Computed values

[DFT (r2SCAN)] H interstitial in an amorphous Sn-Zn mixed oxide (Sn:Zn = 1:2 by moles of metal), E_F − E_CBM = 0, Δμ = 0 with respect to ½H2 (remark: a learned potential made the glass; the activation energy is too high, to judge by measurements on In-Ga-Zn oxides): standard deviation over samples of the lowest formation energy plus long-range migration barrier, charge +1 = 0.12 eV